Simulation summary

## SnV2S5Te (space group P3m1)
MS2 results
DOS near EF (about ±0.2 eV): 0.124 states/eV per atom
spin polarisation near the Fermi level: 70.67 %
highest spin magnetic moment among all atomic sites: 1.200 μ_B

## Lu2ScInN (space group P4/mmm)
BEEF-vdW results
DOS near EF (about ±0.2 eV): 0.452 states/eV per atom
shear modulus (VRH average): 73.21 GPa
Hill-averaged Young's modulus: 175.1 GPa
C11: 197.3 GPa
C12: 39.77 GPa
C13: 50.28 GPa